Calculated properties

When the reaction Rh(EtCp)(cod)* → Rh(cyclo[CH2CH2CHCHCH2CHCHCH])(EtCp)* + H* on Rh(111) precovered with 5.7 NH per nm² (1.57 nm² cell, cod: 1,5-cyclooctadiene) is calculated with harmonic transition-state theory on optB88-vdW//rev-vdW-DF2 (remark: the same calculation in rev-vdW-DF2 missed its lab check on clean surfaces' barriers; may be too fast, as any rise to the separated fragments isn't counted), the log10 of the forward rate constant in s⁻¹ (200 °C) is 1.8, the log10 of the forward rate constant in s⁻¹ (300 °C) is 3.7 and the log10 of the forward rate constant in s⁻¹ (400 °C) is 5.1. We ran harmonic transition-state theory on optB88-vdW//rev-vdW-DF2 on the reaction MoOF4* + Zn* → MoOF3* + ZnF* on Mo(110) precovered with 14.3 Zn per nm² (1.12 nm² cell) (remark: the same calculation in rev-vdW-DF2 missed its lab check on clean surfaces' barriers; the barrier may be too low, as DFT didn't follow the whole path; DFT didn't follow the whole path; may be too fast, as any rise to the separated fragments isn't counted) and found that its log10 of the forward rate constant in s⁻¹ (200 °C, per site at unit coverages) is 12.3, its log10 of the forward rate constant in s⁻¹ (300 °C, per site at unit coverages) is 12.4 and its log10 of the forward rate constant in s⁻¹ (400 °C, per site at unit coverages) is 12.4. When the (hexafluoroacetylacetonato)(1,5-cyclooctadiene) Cu H-loss step Cu(hfac)(cod)* → Cu(cyclo[CH2CH2CHCHCH2CHCHCH])(hfac)* + H* on Al-terminated θ-CuAl2(001) precovered with 3.8 CH3 per nm² (1.83 nm² cell, cod: 1,5-cyclooctadiene, hfac: hexafluoroacetylacetonate) is calculated with harmonic transition-state theory on r2SCAN+rVV10//rev-vdW-DF2 (remark: the same calculation in rev-vdW-DF2 missed its lab check on clean surfaces' barriers; the surface itself rearranges; a bond is so stretched that an adsorbate may be little more than its pieces; an adsorbed state may be short-lived; it may split as it lands; the search may have missed a lower arrangement of the layer; may be too fast, as any rise to the separated fragments isn't counted), the log10 of the forward rate constant in s⁻¹ (200 °C) is -6.8, the log10 of the forward rate constant in s⁻¹ (300 °C) is -3.3 and the log10 of the forward rate constant in s⁻¹ (400 °C) is -0.8. When the reaction SiHBr2* → SiBr2* + H* on Si-terminated hexagonal MoSi2(10-11) is calculated with harmonic transition-state theory on optB88-vdW//rev-vdW-DF2 (remark: the same calculation in rev-vdW-DF2 missed its lab check on barriers; the surface itself rearranges; a bond is so stretched that an adsorbate may be little more than its pieces; no saddle, as the path falls straight to the products), the log10 of the forward rate constant in s⁻¹ (200 °C) is 11.3, the log10 of the forward rate constant in s⁻¹ (300 °C) is 11.5 and the log10 of the forward rate constant in s⁻¹ (400 °C) is 11.6. When the dissociation of adsorbed CH3CH(CH3)O into adsorbed CH3C(CH3)O and H on Si/Ti-terminated C54 TiSi2(131) (a < b < c setting) is calculated with harmonic transition-state theory on rev-vdW-DF2 (remark: this method missed its lab check on barriers), the log10 of the forward rate constant in s⁻¹ (200 °C) is 2.9, the log10 of the forward rate constant in s⁻¹ (300 °C) is 4.7, the log10 of the forward rate constant in s⁻¹ (400 °C) is 5.9 and the log10 of the backward rate constant in s⁻¹ (300 °C, per site at unit coverages) is 8.2. When the reaction SiH2N(CH3)2* → N(CH3)2* + SiH2* on Ni/Si-terminated NiSi(010) (axes b < a < c) is calculated with harmonic transition-state theory on rev-vdW-DF2 (remark: this method missed its lab check on barriers), the log10 of the forward rate constant in s⁻¹ (200 °C) is 11.1, the log10 of the forward rate constant in s⁻¹ (300 °C) is 11.4, the log10 of the forward rate constant in s⁻¹ (400 °C) is 11.7 and the log10 of the backward rate constant in s⁻¹ (300 °C, per site at unit coverages) is 9.9. When the reaction SiCl4* → SiCl3* + Cl* on Ni-terminated δ-Ni2Si(100) (axes b < a < c) precovered with 13.4 Si per nm² (1.05 nm² cell) is calculated with harmonic transition-state theory on r2SCAN+rVV10//rev-vdW-DF2 (remark: the same calculation in rev-vdW-DF2 missed its lab check on clean surfaces' barriers; the saddle is mainly another motion than the bond's breaking), the log10 of the forward rate constant in s⁻¹ (200 °C) is 6.3, the log10 of the forward rate constant in s⁻¹ (300 °C) is 7.3, the log10 of the forward rate constant in s⁻¹ (400 °C) is 8.1 and the log10 of the reaction probability per collision from the gas (300 °C) is -4.8. We ran harmonic transition-state theory on r2SCAN+rVV10//rev-vdW-DF2 on dissociation of adsorbed Pt(PF3) into adsorbed Pt and adsorbed PF3 on Si-terminated PtSi(011) (axes b < a < c) precovered with 10.1 Si atoms/nm² (1.58 nm² cell) (remark: the same calculation in rev-vdW-DF2 missed its lab check on clean surfaces' barriers; the saddle has no imaginary mode on a rigid slab) and found that its log10 of the forward rate constant in s⁻¹ (200 °C) is -5.4, its log10 of the forward rate constant in s⁻¹ (300 °C) is -2.1 and its log10 of the forward rate constant in s⁻¹ (400 °C) is 0.3. We ran harmonic transition-state theory on RPBE//rev-vdW-DF2 on the dissociation of Ta(CH3)3Cl2* into Ta(CH3)3Cl* and Cl* on the Al-terminated Al3Ta(110) surface precovered with 17.2 Al atoms/nm² (1.4 nm² cell) (remark: may be too fast, as any rise to the separated fragments isn't counted; the reactant is unbound in this method, so this means little) and found that its log10 of the forward rate constant in s⁻¹ (200 °C) is 5.3, its log10 of the forward rate constant in s⁻¹ (300 °C) is 6.6 and its log10 of the forward rate constant in s⁻¹ (400 °C) is 7.4. We ran harmonic transition-state theory on RPBE//rev-vdW-DF2 on cleavage of hydrogen from surface-bound CH3CH(CH2)CH3, with CH3C(CH2)CH3 and H both staying adsorbed, on NiAl(100) terminated by aluminum (remark: the barrier may be too low, as DFT didn't follow the whole path) and found that its log10 of the forward rate constant in s⁻¹ (200 °C) is 5.3, its log10 of the forward rate constant in s⁻¹ (300 °C) is 6.7, its log10 of the forward rate constant in s⁻¹ (400 °C) is 7.6 and its log10 of the backward rate constant in s⁻¹ (300 °C, per site at unit coverages) is 5.2. We ran harmonic transition-state theory on optB88-vdW//rev-vdW-DF2 on the reaction ZrCpCl* → Zr(Cp)* + Cl* on Si-terminated ZrSi2(021) (axes c < a < b) (remark: the same calculation in rev-vdW-DF2 missed its lab check on barriers) and found that its log10 of the forward rate constant in s⁻¹ (200 °C) is 5.7, its log10 of the forward rate constant in s⁻¹ (300 °C) is 7.0, its log10 of the forward rate constant in s⁻¹ (400 °C) is 7.9 and its log10 of the backward rate constant in s⁻¹ (300 °C, per site at unit coverages) is 5.7. We ran harmonic transition-state theory on r2SCAN+rVV10//rev-vdW-DF2 on the reaction CH2OH* → HCHO* + H* on Si-terminated HfSi(210) (axes b < c < a) (remark: the same calculation in rev-vdW-DF2 missed its lab check on barriers) and found that its log10 of the forward rate constant in s⁻¹ (200 °C) is 7.6, its log10 of the forward rate constant in s⁻¹ (300 °C) is 8.5, its log10 of the forward rate constant in s⁻¹ (400 °C) is 9.1 and its log10 of the backward rate constant in s⁻¹ (300 °C, per site at unit coverages) is 0.7. When the reaction Al(N(CH3)2)2(Cp)* → Al(N(CH3)2)(Cp)* + N(CH3)2* on Al/Ir-terminated IrAl(110) is calculated with harmonic transition-state theory on RPBE//rev-vdW-DF2 (remark: an adsorbate's ring lies on the surface, and has nearly left its metal), the log10 of the forward rate constant in s⁻¹ (200 °C) is 2.0, the log10 of the forward rate constant in s⁻¹ (300 °C) is 4.0, the log10 of the forward rate constant in s⁻¹ (400 °C) is 5.4 and the log10 of the backward rate constant in s⁻¹ (300 °C, per site at unit coverages) is 2.5. When AlH2I* → AlHI* + H* on Al/Cu-terminated η2-CuAl(001) (axes b < c < a) is calculated with harmonic transition-state theory on rev-vdW-DF2 (remark: this method missed its lab check on barriers; a lower path, on which other bonds change too, may exist; the barrier may be too low, as DFT didn't follow the whole path), the log10 of the forward rate constant in s⁻¹ (200 °C) is 5.7, the log10 of the forward rate constant in s⁻¹ (300 °C) is 7.1, the log10 of the forward rate constant in s⁻¹ (400 °C) is 8.0, the log10 of the backward rate constant in s⁻¹ (300 °C, per site at unit coverages) is 7.5 and the log10 of the reaction probability per collision from the gas (300 °C) is 0.0. When the reaction SiH3CH3* → CH3* + SiH3* on Si-terminated IrSi(011) (axes b < a < c) precovered with 4.4 PF3 per nm² (1.57 nm² cell) is calculated with harmonic transition-state theory on r2SCAN+rVV10//rev-vdW-DF2 (remark: the same calculation in rev-vdW-DF2 missed its lab check on clean surfaces' barriers), the log10 of the forward rate constant in s⁻¹ (200 °C) is -7.1, the log10 of the forward rate constant in s⁻¹ (300 °C) is -4.1, the log10 of the forward rate constant in s⁻¹ (400 °C) is -2.0 and the log10 of the reaction probability per collision from the gas (300 °C, if the layer doesn't block it) is -16.8. When detachment of CH2CCH2 from surface-bound Pt(CH2CCH2), with both CH2CCH2 and Pt staying adsorbed, on Pt(111) is calculated with harmonic transition-state theory on rev-vdW-DF2 (remark: this method missed its lab check on barriers; the saddle has no imaginary mode on a rigid slab), the log10 of the forward rate constant in s⁻¹ (200 °C) is 5.9, the log10 of the forward rate constant in s⁻¹ (300 °C) is 7.2, the log10 of the forward rate constant in s⁻¹ (400 °C) is 8.0 and the log10 of the backward rate constant in s⁻¹ (300 °C, per site at unit coverages) is 9.5. When the reaction Hf(CH3O)(MeCp)* → Hf(MeCp)* + CH3O* on Hf/N-terminated HfN(100) is calculated with harmonic transition-state theory on rev-vdW-DF2 (remark: this method missed its lab check on barriers), the log10 of the forward rate constant in s⁻¹ (200 °C) is -5.4, the log10 of the forward rate constant in s⁻¹ (300 °C) is -2.3, the log10 of the forward rate constant in s⁻¹ (400 °C) is 0.0 and the log10 of the backward rate constant in s⁻¹ (300 °C, per site at unit coverages) is 6.0. When the reaction RuCp2* + O* → Ru(Cp)* + cyclo[CH(O)CHCHCHCH]* on Ru(10-15) precovered with 8.9 O per nm² (1.69 nm² cell) is calculated with harmonic transition-state theory on RPBE//rev-vdW-DF2 (remark: the layer rearranges into a higher form than its reference, and a lower one may exist; an adsorbate's ring lies on the surface, and has nearly left its metal; the layer rearranges into a lower form than its reference; the layer has a lower arrangement that the search missed; the barrier may be far too high, as the path may not begin at the reactant's lowest pose; the search may have missed a lower arrangement of the layer; the barrier may be too low, as DFT didn't follow the whole path; a lower path may have been missed; only an estimate, as no saddle converged; may be too fast, as any rise to the separated fragments isn't counted), the log10 of the forward rate constant in s⁻¹ (200 °C, per site at unit coverages) is 0.6, the log10 of the forward rate constant in s⁻¹ (300 °C, per site at unit coverages) is 2.9 and the log10 of the forward rate constant in s⁻¹ (400 °C, per site at unit coverages) is 4.4. When the reaction Al(CH3)3* → Al(CH3)2* + CH3* on Al-terminated γ-TiAl(110) precovered with 17.5 F per nm² (1.37 nm² cell) is calculated with harmonic transition-state theory on RPBE//rev-vdW-DF2 (remark: the surface itself rearranges; an adsorbed state may be short-lived; the layer has a lower arrangement that the search missed; the barrier may be too high, as the path starts above the reactants' lowest state; the search may have missed a lower arrangement of the layer; may include a further rebuilding of the surface), the log10 of the forward rate constant in s⁻¹ (200 °C) is 1.6, the log10 of the forward rate constant in s⁻¹ (300 °C) is 3.4 and the log10 of the forward rate constant in s⁻¹ (400 °C) is 4.7. When the reaction Ru(EtCp)2* + H* → Ru(EtCp)* + EtCpH* on Al/Ru-terminated RuAl(110) (EtCpH: 1-ethylcyclopentadiene) is calculated with harmonic transition-state theory on rev-vdW-DF2 (remark: this method missed its lab check on barriers; the path may rise further; only an estimate, as no saddle converged), the log10 of the forward rate constant in s⁻¹ (200 °C, per site at unit coverages) is -7.1, the log10 of the forward rate constant in s⁻¹ (300 °C, per site at unit coverages) is -3.5, the log10 of the forward rate constant in s⁻¹ (400 °C, per site at unit coverages) is -1.0 and the log10 of the backward rate constant in s⁻¹ (300 °C, per site at unit coverages) is -15.1. We ran harmonic transition-state theory on RPBE//rev-vdW-DF2 on the reaction ZrI* → Zr* + I* on Al-terminated D023-ZrAl3(110) and found that its log10 of the forward rate constant in s⁻¹ (200 °C) is 1.6, its log10 of the forward rate constant in s⁻¹ (300 °C) is 3.5, its log10 of the forward rate constant in s⁻¹ (400 °C) is 4.8 and its log10 of the backward rate constant in s⁻¹ (300 °C, per site at unit coverages) is 9.6. When loss of the CH3N(CH3)CH2CHN(CH3)CH3 ligand from Ni(CH3N(CH3)CH2CHN(CH3)CH3)* to the Ni(111) surface, leaving Ni* is calculated with harmonic transition-state theory on r2SCAN+rVV10//rev-vdW-DF2 (remark: the same calculation in rev-vdW-DF2 missed its lab check on barriers), the log10 of the forward rate constant in s⁻¹ (200 °C) is 3.5, the log10 of the forward rate constant in s⁻¹ (300 °C) is 4.8, the log10 of the forward rate constant in s⁻¹ (400 °C) is 5.8 and the log10 of the backward rate constant in s⁻¹ (300 °C, per site at unit coverages) is 7.1. When the reaction CH2CH(CH2)O* → CH2CHCH2* + O* on Ir(100) is calculated with harmonic transition-state theory on r2SCAN+rVV10//rev-vdW-DF2 (remark: the same calculation in rev-vdW-DF2 missed its lab check on barriers), the log10 of the forward rate constant in s⁻¹ (200 °C) is 6.7, the log10 of the forward rate constant in s⁻¹ (300 °C) is 7.9, the log10 of the forward rate constant in s⁻¹ (400 °C) is 8.8 and the log10 of the backward rate constant in s⁻¹ (300 °C, per site at unit coverages) is 4.6. When the reaction SiH2CH3* → SiHCH3* + H* on Si/Ti-terminated Ti5Si3(0001) is calculated with harmonic transition-state theory on optB88-vdW//rev-vdW-DF2 (remark: the same calculation in rev-vdW-DF2 missed its lab check on barriers; the program warned about an electronic state), the log10 of the forward rate constant in s⁻¹ (200 °C) is 5.9, the log10 of the forward rate constant in s⁻¹ (300 °C) is 7.1, the log10 of the forward rate constant in s⁻¹ (400 °C) is 8.0 and the log10 of the backward rate constant in s⁻¹ (300 °C, per site at unit coverages) is 2.5. When the reaction Co(iPr-amd)* + O* → Co* + CH3CH(CH3)NC(CH3)(O)NCH(CH3)CH3* on Co(0001) (iPr-amd: N,N'-diisopropylacetamidinate) is calculated with harmonic transition-state theory on optB88-vdW//rev-vdW-DF2 (remark: the same calculation in rev-vdW-DF2 missed its lab check on barriers; the path's real top is probably higher; only an estimate, as no saddle converged), the log10 of the forward rate constant in s⁻¹ (200 °C, per site at unit coverages) is -9.7, the log10 of the forward rate constant in s⁻¹ (300 °C, per site at unit coverages) is -6.0, the log10 of the forward rate constant in s⁻¹ (400 °C, per site at unit coverages) is -3.4 and the log10 of the backward rate constant in s⁻¹ (300 °C, per site at unit coverages) is 9.0. When iPr-amd ligand loss from adsorbed Al(iPr-amd)I2, giving AlI2* + iPr-amd* on Al-terminated Ni2Al3(10-11) (iPr-amd: N,N'-diisopropylacetamidinate) is calculated with harmonic transition-state theory on optB88-vdW//rev-vdW-DF2 (remark: the same calculation in rev-vdW-DF2 missed its lab check on barriers; the barrier may be far too high, as the path may not begin at the reactant's lowest pose; only an estimate, as no saddle converged), the log10 of the forward rate constant in s⁻¹ (200 °C) is 3.2, the log10 of the forward rate constant in s⁻¹ (300 °C) is 5.2, the log10 of the forward rate constant in s⁻¹ (400 °C) is 6.6, the log10 of the backward rate constant in s⁻¹ (300 °C, per site at unit coverages) is 0.8 and the log10 of the reaction probability per collision from the gas (300 °C) is 0.0. When the reaction Co(tmeda)Cl* + Al(C2H5)3Cl* → Co(tmeda)(C2H5)Cl* + Al(C2H5)2Cl* on Al/Co-terminated CoAl(110) (tmeda: tetramethylethylenediamine) is calculated with harmonic transition-state theory on rev-vdW-DF2 (remark: this method missed its lab check on barriers; the program warned about an electronic state; only an estimate, as no saddle converged), the log10 of the forward rate constant in s⁻¹ (200 °C, per site at unit coverages) is -10.5, the log10 of the forward rate constant in s⁻¹ (300 °C, per site at unit coverages) is -6.4, the log10 of the forward rate constant in s⁻¹ (400 °C, per site at unit coverages) is -3.5 and the log10 of the backward rate constant in s⁻¹ (300 °C, per site at unit coverages) is -5.1. When the CoCl2* → CoCl* + Cl* step on CoSi2(111) with Si termination and 9.0 Cl per nm² preadsorbed (1.12 nm² cell) is calculated with harmonic transition-state theory on RPBE//rev-vdW-DF2 (remark: the surface itself rearranges; the layer rearranges into a higher form than its reference, and a lower one may exist; an adsorbed state may be short-lived; the saddle has no imaginary mode on a rigid slab; may include a further rebuilding of the surface; the saddle is mainly another motion than the bond's breaking; the reactant is unbound in this method, so this means little), the log10 of the forward rate constant in s⁻¹ (200 °C) is 4.2, the log10 of the forward rate constant in s⁻¹ (300 °C) is 5.7 and the log10 of the forward rate constant in s⁻¹ (400 °C) is 6.7. When SiHCl3* → SiHCl2* + Cl* over Si-terminated TaSi2(10-12) in the presence of 7.9 CH3 per nm² (1.53 nm² cell) is calculated with harmonic transition-state theory on RPBE//rev-vdW-DF2 (remark: the surface itself rearranges; the layer has a lower arrangement that the search missed; the barrier may be too high, as the path starts above the reactants' lowest state; the layer rearranges into a higher form than its reference, and a lower one may exist; the barrier may be too low, as DFT didn't follow the whole path; the reactant is unbound in this method, so this means little), the log10 of the forward rate constant in s⁻¹ (200 °C) is -11.5, the log10 of the forward rate constant in s⁻¹ (300 °C) is -7.2 and the log10 of the forward rate constant in s⁻¹ (400 °C) is -4.2. When the reaction Ti(N(CH3)2)3Cp(NH)* → Ti(N(CH3)2)3(Cp)* + NH* on N/Ti-terminated TiN(100) is calculated with harmonic transition-state theory on rev-vdW-DF2 (remark: this method missed its lab check on barriers; a much lower path may exist), the log10 of the forward rate constant in s⁻¹ (200 °C) is -4.0, the log10 of the forward rate constant in s⁻¹ (300 °C) is -0.5, the log10 of the forward rate constant in s⁻¹ (400 °C) is 2.1 and the log10 of the backward rate constant in s⁻¹ (300 °C, per site at unit coverages) is 5.9. When the reaction AlH3(N(CH3)3)* → AlH3* + N(CH3)3* on Al/Rh-terminated RhAl(110) precovered with 15.8 Rh per nm² (1.01 nm² cell) is calculated with harmonic transition-state theory on RPBE//rev-vdW-DF2 (remark: an adsorbed state may be short-lived; it may split as it lands; only an estimate, as no saddle converged; may be too fast, as any rise to the separated fragments isn't counted), the log10 of the forward rate constant in s⁻¹ (200 °C) is -7.2, the log10 of the forward rate constant in s⁻¹ (300 °C) is -3.6 and the log10 of the forward rate constant in s⁻¹ (400 °C) is -1.1. When SiCl4(a) → SiCl3(a) + Cl(a) on Si-terminated t-WSi2(112) predosed to a coverage of 6.4 Br atoms/nm² (1.24 nm² cell) is calculated with harmonic transition-state theory on RPBE//rev-vdW-DF2 (remark: the surface itself rearranges; the layer rearranges into a lower form than its reference; the layer has a lower arrangement that the search missed; counts from the reactant's rearranged layer; the top may be too high, as its layer is in a higher form than the reactant's; may be too fast, as any rise to the separated fragments isn't counted; the reactant is unbound in this method, so this means little), the log10 of the forward rate constant in s⁻¹ (200 °C) is -24.6, the log10 of the forward rate constant in s⁻¹ (300 °C) is -18.3 and the log10 of the forward rate constant in s⁻¹ (400 °C) is -13.8.